Within HSE06, N on O's site next to a vacancy of O in bixbyite In2O3 (Ia-3) (net spin 0 μB at charge +3 and 1 μB at charge +2, in a metastable form at charge +2) (remark: one charge is never the lowest (negative U); the pair isn't bound at some charges; depends on the cell's size) is found to have a mass-weighted displacement ΔQ between the charge states (+3/+2) of 1.23 amu^½ Å and a largest displacement of an atom between the charge states (+3/+2) of 0.06 Å.

A germanium divacancy in zinc blende Si0.5Ge0.5 (atomically ordered alloy, net magnetization 1 μB/cell (q = -1), 0 μB/cell (q = -2)) was studied in DD-r2SCAN (remark: the same atoms are lower as another defect), where its mass-weighted displacement ΔQ between the charge states (-1/-2) equals 2.98 amu^½ Å and its largest displacement of an atom between the charge states (-1/-2) equals 0.30 Å.

interstitial O near the interface of amorphous Al2O3 on amorphous In3GaZn2O8 (2.9 Å into the amorphous Al2O3 from interface 2, bonded to 2 Al + 1 In at charge +2, bonded to 2 Al + 1 Zn at charge -2) was studied in HSE06 (remark: one site in one model; a metastable level; includes a wider rearrangement of the stack; not converged with the cell's size; its depth differs with its charge; this method missed its lab check; includes rebonding), where its mass-weighted displacement ΔQ between the charge states (-1/-2) equals 21.5 amu^½ Å.

O-site S next to Si-site Sn in low quartz (SiO2) (total spin moment of 1 μB in the +1 charge state and 0 μB in the 0 charge state) was studied in DD-r2SCAN, where its mass-weighted displacement ΔQ between the charge states (+1/0) equals 4.91 amu^½ Å and its largest displacement of an atom between the charge states (+1/0) equals 0.35 Å.

A N vacancy next to the H interstitial in beta-Si3N4 (P6_3/m, No. 176) (N site in a shell of 3 Si, mean radius 1.74 Å, charge states 0 and -1 with net moments of 0 μB and 1 μB respectively, the 0 state being metastable) was studied in DD-r2SCAN (remark: one charge is never the lowest (negative U)), where its mass-weighted displacement ΔQ between the charge states (0/-1) equals 2.58 amu^½ Å and its largest displacement of an atom between the charge states (0/-1) equals 0.62 Å.

Within HISS, C on O's site next to a vacancy of O in β-Ga2O3 (C2/m) (on the O site with 4 Ga neighbours at a mean 2.01 Å and the O site with 3 Ga neighbours at a mean 1.87 Å, net spin 0 μB at charge +2 and 1 μB at charge +1, in a metastable form at charge +1) (remark: one charge is never the lowest (negative U)) is found to have a mass-weighted displacement ΔQ between the charge states (+2/+1) of 9.15 amu^½ Å and a largest displacement of an atom between the charge states (+2/+1) of 1.03 Å.

interstitial-type C defect near the boundary of a SiO2 layer on Si3N4 (1.3 Å into the amorphous SiO2 from interface 2, bonded to 1 N + 1 O + 1 Si at charge +2, bonded to 1 O + 2 Si at charge -2) was studied in HSE06 (remark: one site in one model; one charge is only metastable; the defect moves or rebonds away from this site; its depth differs with its charge; this method missed its lab check; includes rebonding), where its mass-weighted displacement ΔQ between the charge states (+2/0) equals 22.6 amu^½ Å.

Within HISS, B-site Cu in BN (F-43m, No. 216) (spin-polarized, total moment 2 μB at charge state 0 and 1 μB at charge state -1, not the lowest-energy structure but a metastable one at charge state 0) is found to have a mass-weighted displacement ΔQ between the charge states (0/-1) of 0.73 amu^½ Å and a largest displacement of an atom between the charge states (0/-1) of 0.07 Å.

Within DD-r2SCAN, Ta on Hf's site next to interstitial H in HfZrO4 (Pc) (net spin 0 μB at charge -2 and 1 μB at charge -3) is found to have a mass-weighted displacement ΔQ between the charge states (-2/-3) of 2.20 amu^½ Å and a largest displacement of an atom between the charge states (-2/-3) of 0.17 Å.

Substitutional Ga next to substitutional Se in diamond cubic Si (Fd-3m, No. 227) (total spin moment of 0 μB in the +1 charge state and 1 μB in the 0 charge state) was studied in DD-r2SCAN, where its mass-weighted displacement ΔQ between the charge states (+1/0) equals 0.91 amu^½ Å and its largest displacement of an atom between the charge states (+1/0) equals 0.07 Å.

Sn-site Cr in cassiterite (SnO2) (total spin moment of 1 μB in the +1 charge state and 2 μB in the 0 charge state) was studied in r²SCAN (remark: the spin is unsure), where its mass-weighted displacement ΔQ between the charge states (+1/0) equals 1.13 amu^½ Å and its largest displacement of an atom between the charge states (+1/0) equals 0.06 Å.

The W interstitial in alpha-Al2O3 (R-3c, No. 167) (total spin moment of 2 μB in the +2 charge state and 1 μB in the +1 charge state) was studied in HISS, where its mass-weighted displacement ΔQ between the charge states (+2/+1) equals 1.02 amu^½ Å and its largest displacement of an atom between the charge states (+2/+1) equals 0.07 Å.

Within DD-r2SCAN, Ga-site Ti in zinc blende GaP (total spin moment of 1 μB in the 0 charge state and 2 μB in the -1 charge state) is found to have a mass-weighted displacement ΔQ between the charge states (0/-1) of 1.02 amu^½ Å and a largest displacement of an atom between the charge states (0/-1) of 0.03 Å.

Within DD-r2SCAN, Zn-site Li next to O-site N in InGaZnO4 (P2/m, No. 10) (ordered cations, at the O site with nearest neighbours 2 Ga + 2 Zn (d_avg = 2.03 Å), spin moment 1 μB in the -1 charge state and 0 μB in the -2 charge state) (remark: the pair isn't bound at some charges) is found to have a mass-weighted displacement ΔQ between the charge states (-1/-2) of 5.90 amu^½ Å and a largest displacement of an atom between the charge states (-1/-2) of 0.48 Å.

Within HSE06, Hf-site Sc in polar orthorhombic HfO2 (Pca2_1, No. 29) (total spin moment of 1 μB in the 0 charge state and 0 μB in the -1 charge state) (remark: the same atoms are lower as another defect) is found to have a mass-weighted displacement ΔQ between the charge states (0/-1) of 2.98 amu^½ Å and a largest displacement of an atom between the charge states (0/-1) of 0.16 Å.

The H interstitial in B3 AlAs (total spin moment of 1 μB in the 0 charge state and 0 μB in the -1 charge state) was studied in HSE06 (remark: one charge is never the lowest (negative U)), where its mass-weighted displacement ΔQ between the charge states (0/-1) equals 3.85 amu^½ Å and its largest displacement of an atom between the charge states (0/-1) equals 0.47 Å.

Vanadium (V, which isn't a vacancy) on Y's site in cubic Y2O3 (Ia-3) (on the Y site with 6 O neighbours at a mean 2.28 Å, net spin 1 μB at charge +3 and 0 μB at charge +2) was studied in r²SCAN (remark: one charge would lose its carrier to a band), where its mass-weighted displacement ΔQ between the charge states (+3/+2) equals 3.12 amu^½ Å and its largest displacement of an atom between the charge states (+3/+2) equals 0.39 Å.

Within HSE06, the Ti interstitial near the SiO2/Si(001) interface (model 2) (1.0 Å into the Si from interface 1, bonded to 3 O + 1 Si at charge +2, bonded to 3 O + 1 Si at charge -1) (remark: one site in one model; includes rebonding) is found to have a mass-weighted displacement ΔQ between the charge states (+1/-1) of 9.3 amu^½ Å.

Ga-site Li next to Ga-site Sc in alpha-GaN (total spin moment of 1 μB in the -1 charge state and 0 μB in the -2 charge state) was studied in DD-r2SCAN, where its mass-weighted displacement ΔQ between the charge states (-1/-2) equals 1.82 amu^½ Å and its largest displacement of an atom between the charge states (-1/-2) equals 0.20 Å.

interstitial H near the Si3N4/Si(111) interface (d = 1.3 Å from interface 2 into a-Si3N4, bonding: 1 N (q = +1), 1 N (q = -1)) was studied in HSE06 (remark: one site in one model; its rebonding leaves an atom further out short of a bond; the H stays a proton, with its electrons on the stack's own atoms; this method missed its lab check; includes rebonding), where its mass-weighted displacement ΔQ between the charge states (+1/0) equals 4.9 amu^½ Å.

Within HSE06, Sb-site O in zinc blende GaSb (F-43m, No. 216) (spin-polarized, total moment 1 μB at charge state 0 and 0 μB at charge state -1, not the lowest-energy structure but a metastable one at charge state -1) (remark: one charge is never the lowest (negative U)) is found to have a mass-weighted displacement ΔQ between the charge states (0/-1) of 5.11 amu^½ Å and a largest displacement of an atom between the charge states (0/-1) of 0.50 Å.

Within HSE06, O-site F in bixbyite Sc2O3 (total spin moment of 1 μB in the 0 charge state and 0 μB in the -1 charge state) is found to have a mass-weighted displacement ΔQ between the charge states (0/-1) of 1.84 amu^½ Å and a largest displacement of an atom between the charge states (0/-1) of 0.13 Å.

an O vacancy near the interface of GeO2 on Ge(001) (0.4 Å into the amorphous GeO2 from interface 1, at a site bonded to 2 Ge) was studied in HSE06 (remark: one site in one model; one charge is only metastable; this method missed its lab check; includes rebonding), where its mass-weighted displacement ΔQ between the charge states (0/-2) equals 19.9 amu^½ Å.

Ti-site Pt in rutile TiO2 (P4_2/mnm, No. 136) (total spin moment of 2 μB in the +2 charge state and 1 μB in the +1 charge state) was studied in HSE06 (remark: the spin is unsure; depends on the cell's size), where its mass-weighted displacement ΔQ between the charge states (+2/+1) equals 2.41 amu^½ Å and its largest displacement of an atom between the charge states (+2/+1) equals 0.19 Å.

A B-vacancy complex in cubic diamond (C) (total spin moment of 0 μB in the +1 charge state and 1 μB in the 0 charge state) was studied in HISS, where its mass-weighted displacement ΔQ between the charge states (+1/0) equals 0.33 amu^½ Å and its largest displacement of an atom between the charge states (+1/0) equals 0.04 Å.

Within HSE06, Zn-site Sn next to the H interstitial in wurtzite ZnO (P6_3mc, No. 186) (total spin moment of 1 μB in the +2 charge state and 0 μB in the +1 charge state) (remark: one charge is never the lowest (negative U); the pair isn't bound at some charges) is found to have a mass-weighted displacement ΔQ between the charge states (+2/+1) of 2.77 amu^½ Å and a largest displacement of an atom between the charge states (+2/+1) of 0.32 Å.

Within HSE06, C-site B next to a Si vacancy in 4H-SiC (P6_3mc, No. 186) (hk configuration, Si(h) and C(k) sites, total magnetic moment 0 μ_B for q = +3 and 1 μ_B for q = +2) (remark: it has rearranged away from the named sites; the spin is unsure; may be a broken-symmetry spin state; one charge is never the lowest (negative U)) is found to have a mass-weighted displacement ΔQ between the charge states (+3/+2) of 0.90 amu^½ Å and a largest displacement of an atom between the charge states (+3/+2) of 0.13 Å.

Cd-site Pd in zinc blende CdTe (total spin moment of 2 μB in the 0 charge state and 1 μB in the -1 charge state) was studied in HISS, where its mass-weighted displacement ΔQ between the charge states (0/-1) equals 4.73 amu^½ Å and its largest displacement of an atom between the charge states (0/-1) equals 0.15 Å.

Within r²SCAN, a vacancy of O in rutile GeO2 (P42/mnm) (net spin 1 μB at charge +1 and 0 μB at charge 0) (remark: one charge is never the lowest (negative U)) is found to have a mass-weighted displacement ΔQ between the charge states (+1/0) of 2.60 amu^½ Å and a largest displacement of an atom between the charge states (+1/0) of 0.18 Å.

O_i point defect near the interface of a-HfO2 on a-In2O3 (2.3 Å deep in the a-In2O3 layer measured from interface 2, with bonds to 1 In and 1 O when charged +2, and to 3 In when charged -2) was studied in HSE06 (remark: one site in one model; the glass itself may hold the carrier; the defect moves or rebonds away from this site; not converged with the cell's size; its depth differs with its charge; this method missed its lab check; includes rebonding), where its mass-weighted displacement ΔQ between the charge states (0/-2) equals 21.6 amu^½ Å.

Within HSE06+D3(BJ), an O vacancy near the interface of a-Al2O3 on ML WSe2 (a-Al2O3 side, 3.8 Å from interface 2, site with 3 Al nearest neighbors) (remark: one site in one model; a nearby site is lower; a lower state of another sort isn't counted; not converged with the cell's size; a lower structure may be missing; this method missed its lab check; includes rebonding) is found to have a mass-weighted displacement ΔQ between the charge states (+2/0) of 10.8 amu^½ Å.

interstitial H near the interface of orthorhombic HfO2(100) on amorphous SiO2 (3.5 Å into the orthorhombic HfO2 from interface 1, bonded to 1 O at charge +1, bonded to 3 Hf at charge -1) was studied in HSE06 (remark: one site in one model; this method missed its lab check; includes rebonding), where its mass-weighted displacement ΔQ between the charge states (+1/-1) equals 8.1 amu^½ Å.